Within HSE06 hybrid DFT, a vacancy of Al next to a vacancy of O in theta-Al2O3 [C2/m] (charge +1, spin 1, on the Al site with 4 O at a mean 1.77 Å and the O site with 3 Al at a mean 1.83 Å, about C1 symmetry, nucleus: Al with 6 O at 1.85 to 1.99 Å, 1.89 Å from the atom with the most spin, mean of 2 alike) (remark: the isotropic part lacks core polarization) is found to have an isotropic ²⁷Al hyperfine coupling a of -12.1 MHz and an axial ²⁷Al hyperfine coupling b (A∥ = a + 2b) of 0.59 MHz.